compound	theory	remark	result
Ga-doped GeSi (16% Si, [Ga] = 10^20.11 cm⁻³) grown at 800 °C	our DFT code (r2SCAN)	-	log10 of the free hole concentration p in cm⁻³ 20.11; dopant supersaturation -0.481 eV
WS2 with 10% MoS2, doped with 10^20.55 cm⁻³ Nb, grown at 800 °C with anion share 0.85 and 10^−2 bar of hydrogen, annealed at 500 °C	our DFT code (r2SCAN)	hydrogen from H2 or its compound with the anion, whichever gives it the lower chemical potential	log10 of the free hole concentration p in cm⁻³ 20.55; acceptor ionization energy EA 0.109 eV; dopant supersaturation -0.0866 eV
as-grown Si:B (B concentration 10^20.5 cm⁻³, growth at 1200 °C)	VASP (PBEsol)	-	log10 of the free hole concentration p in cm⁻³ 20.50; acceptor ionization energy EA 0.0263 eV; dopant supersaturation 0.124 eV
GaP with 10^16.8 magnesium dopant atoms per cubic centimetre, synthesized at 850 °C with the anion share set to 0.8	our DFT code (r2SCAN)	-	log10 of the free hole concentration p in cm⁻³ 16.79; acceptor ionization energy EA 0.0392 eV; dopant supersaturation -0.842 eV
CuI–CuBr alloy (10% CuBr) doped with Li to 10^15 cm⁻³ and grown at 180 °C at anion share 0.72	VASP (PBEsol with hybrid band edges)	-	log10 of the free hole concentration p in cm⁻³ 18.36; acceptor ionization energy EA 0.159 eV
GaAs with 10^17.05 zinc dopant atoms per cubic centimetre, synthesized at 800 °C with the anion share set to 0.7	VASP (PBEsol)	-	log10 of the free hole concentration p in cm⁻³ 17.05; log10(compensating charge concentration [cm^-3]) 14.54; log₁₀(solubility/cm⁻³) 20.78; dopant supersaturation -1.38 eV
GaSe with 10^17 cadmium dopant atoms per cubic centimetre, synthesized at 750 °C with the anion share set to 1	VASP (PBEsol with hybrid band edges)	-	log10 of the free hole concentration p in cm⁻³ 16.22; log10(compensating charge concentration [cm^-3]) 16.28; log₁₀(solubility/cm⁻³) 17.33; dopant supersaturation -0.131 eV
ZnTe with 10^19 phosphorus dopant atoms per cubic centimetre, synthesized at 1000 °C with the anion share set to 0.1	our DFT code (r2SCAN)	-	log10 of the free hole concentration p in cm⁻³ 19.00; log10(compensating charge concentration [cm^-3]) 14.17; log₁₀(solubility/cm⁻³) 20.43; dopant supersaturation -0.784 eV
hexagonal 4H-SiC grown at T = 1800 °C (anion share 1) and doped to 10^20.3 cm⁻³ with aluminum and to 10^19.5 cm⁻³ with nitrogen	VASP (PBEsol with hybrid band edges)	-	log10 of the free hole concentration p in cm⁻³ 17.06; acceptor ionization energy EA 0.354 eV; dopant supersaturation 0.283 eV
InAs–GaAs alloy (47% GaAs) doped with Be to 10^19.15 cm⁻³ and grown at 900 °C at anion share 0.7	VASP (PBEsol with hybrid band edges)	-	log10 of the free hole concentration p in cm⁻³ 19.15; acceptor ionization energy EA 0.0173 eV; log10(compensating charge concentration [cm^-3]) 17.17; dopant supersaturation -0.337 eV
SnSe with 10^19 sodium dopant atoms per cubic centimetre, synthesized at 400 °C with the anion share set to 1	VASP (PBEsol with hybrid band edges)	-	log10 of the free hole concentration p in cm⁻³ 19.03; acceptor ionization energy EA 0.00163 eV; log10(compensating charge concentration [cm^-3]) 13.09; dopant supersaturation -0.223 eV
4H-SiC with aluminum and tin doping concentrations of 10^19.5 and 10^17.2 cm^-3, respectively, grown at 1950 °C, an anion share of 0.5 and a hydrogen pressure of 10^−1 bar	VASP (PBEsol with hybrid band edges)	hydrogen from H2 or its compound with the anion, whichever gives it the lower chemical potential	log10 of the free hole concentration p in cm⁻³ 16.98; acceptor ionization energy EA 0.354 eV; log10(compensating charge concentration [cm^-3]) 16.97; dopant supersaturation 0.254 eV
as-grown Si:Ga (Ga concentration 10^17.3 cm⁻³, growth at 800 °C)	VASP (PBEsol)	-	log10 of the free hole concentration p in cm⁻³ 17.27
GaAs with 10^18.85 beryllium dopant atoms per cubic centimetre, synthesized at 480 °C with the anion share set to 0.8	VASP (PBEsol)	-	log10 of the free hole concentration p in cm⁻³ 18.85; log10(compensating charge concentration [cm^-3]) 12.62; log₁₀(solubility/cm⁻³) 20.40; dopant supersaturation -0.544 eV
InP with 10^16.5 beryllium dopant atoms per cubic centimetre, synthesized at 1000 °C with the anion share set to 0.88	our DFT code (r2SCAN)	-	log10 of the free hole concentration p in cm⁻³ 16.48; acceptor ionization energy EA 0.0331 eV; log10(compensating charge concentration [cm^-3]) 14.79; dopant supersaturation -0.466 eV
Si with 40% Ge, doped with 10^17.1 cm⁻³ Ga, grown at 475 °C	VASP (PBEsol with hybrid band edges)	-	log10 of the free hole concentration p in cm⁻³ 17.07; dopant supersaturation -0.514 eV
MoS2 with 10^18.3 tantalum dopant atoms per cubic centimetre, synthesized at 480 °C with the anion share set to 0	VASP (PBEsol with hybrid band edges)	-	log10 of the free hole concentration p in cm⁻³ 17.16; acceptor ionization energy EA 0.190 eV; dopant supersaturation -0.542 eV
MoTe2 with 10^19.3 niobium dopant atoms per cubic centimetre, synthesized at 800 °C with the anion share set to 1	VASP (PBEsol)	-	log10 of the free hole concentration p in cm⁻³ 19.11; acceptor ionization energy EA 0.0592 eV; log₁₀(solubility/cm⁻³) 20.71; dopant supersaturation -0.492 eV
sodium-doped SnS with a dopant concentration of 10^18.7 cm⁻³, annealed at 250 °C after growth at 370 °C, an anion share of 1 and a hydrogen partial pressure of 10^0 bar	VASP (PBEsol with hybrid band edges)	hydrogen from H2 or its compound with the anion, whichever gives it the lower chemical potential	log10 of the free hole concentration p in cm⁻³ 18.87; acceptor ionization energy EA 0.00140 eV; log₁₀(solubility/cm⁻³) 19.92; dopant supersaturation -0.319 eV
GaAs with 10^17.08 germanium dopant atoms per cubic centimetre, synthesized at 800 °C with the anion share set to 0	VASP (PBEsol)	-	log10 of the free hole concentration p in cm⁻³ 17.45; log10(compensating charge concentration [cm^-3]) 12.92; log₁₀(solubility/cm⁻³) 20.31; dopant supersaturation -1.04 eV
GaSb with 10^18.8 zinc dopant atoms per cubic centimetre, synthesized at 400 °C with the anion share set to 0.6	our DFT code (r2SCAN)	-	log10 of the free hole concentration p in cm⁻³ 18.80; log₁₀(solubility/cm⁻³) 20.58; dopant supersaturation -0.705 eV
ZnTe with 10^17.9 arsenic dopant atoms per cubic centimetre, synthesized at 950 °C with the anion share set to 0.25	HSE (33% exact exchange) defect energies in mass action	-	log10 of the free hole concentration p in cm⁻³ 17.76; log10(compensating charge concentration [cm^-3]) 14.33; log₁₀(solubility/cm⁻³) 19.67; dopant supersaturation -0.867 eV
Ga-doped SiGe (5% Ge, [Ga] = 10^18.78 cm⁻³) grown at 900 °C	VASP (PBEsol)	-	log10 of the free hole concentration p in cm⁻³ 18.78; log₁₀(solubility/cm⁻³) 19.98
GaP–GaAs alloy (41% GaAs) doped with Be to 10^19.8 cm⁻³ and grown at 800 °C at anion share 0.55	VASP (PBEsol with hybrid band edges)	-	log10 of the free hole concentration p in cm⁻³ 19.50; acceptor ionization energy EA 0.0314 eV; dopant supersaturation 0.0622 eV
annealed Ga-doped Ge (Ga content 10^15.1 cm⁻³, growth temperature 700 °C, hydrogen pressure during growth 10^−2 bar, annealing temperature 675 °C)	VASP (PBEsol with hybrid band edges)	-	log10 of the free hole concentration p in cm⁻³ 15.10; log₁₀(solubility/cm⁻³) 20.49
CuI grown in a hydrogen ambient (10^0 bar, 100 °C, anion share 0.8) with Li at a doping level of 10^15.5 cm⁻³	HSE (33% exact exchange) defect energies with mass action	hydrogen from H2 or its compound with the anion, whichever gives it the lower chemical potential	log10 of the free hole concentration p in cm⁻³ 19.86; log₁₀(solubility/cm⁻³) 19.68; dopant supersaturation -0.310 eV
GaP with 10^18.8 zinc dopant atoms per cubic centimetre, synthesized at 900 °C with the anion share set to 0	VASP (PBEsol)	-	log10 of the free hole concentration p in cm⁻³ 18.80; acceptor ionization energy EA 0.0404 eV; log10(compensating charge concentration [cm^-3]) 12.41; dopant supersaturation -0.404 eV
beryllium-doped GaP with a dopant concentration of 10^17.7 cm⁻³, annealed at 500 °C after growth at 900 °C, an anion share of 0.45 and a hydrogen partial pressure of 10^−2 bar	HSE (33% exact exchange) defect energies in mass action	-	log10 of the free hole concentration p in cm⁻³ 17.64; dopant supersaturation -0.715 eV
aluminum-doped 4H-SiC with a doping concentration of 10^20.7 cm⁻³, annealed at 1200 °C after growth at 2000 °C, an anion share of 0.5 and a hydrogen pressure of 10^−1 bar	VASP (PBEsol with hybrid band edges)	hydrogen from H2 or its compound with the anion, whichever gives it the lower chemical potential	log10 of the free hole concentration p in cm⁻³ 17.79; acceptor ionization energy EA 0.354 eV; log10(compensating charge concentration [cm^-3]) 19.7; dopant supersaturation 0.472 eV
AlAs incorporating 40% GaAs and 10^19.3 beryllium atoms per cm³, grown at 900 °C with anion share 0.66 under a hydrogen pressure of 10^−1 bar and subsequently heat-treated at 450 °C	our DFT code (r2SCAN)	-	log10 of the free hole concentration p in cm⁻³ 19.30; dopant supersaturation -0.522 eV
diamond (C), doped with 10^17.5 cm⁻³ B, grown at 1700 °C with 10^−1 bar of hydrogen, annealed at 600 °C	our DFT code (r2SCAN)	hydrogen from H2 or its compound with the anion, whichever gives it the lower chemical potential	log10 of the free hole concentration p in cm⁻³ 16.42; log₁₀(solubility/cm⁻³) 20.28; dopant supersaturation -2.20 eV
GaAs–AlAs alloy (6% AlAs) doped with Zn to 10^19 cm⁻³ and grown at 900 °C at anion share 0.66	HSE (33% exact exchange) defect energies in mass action	-	log10 of the free hole concentration p in cm⁻³ 19.00; dopant supersaturation -0.564 eV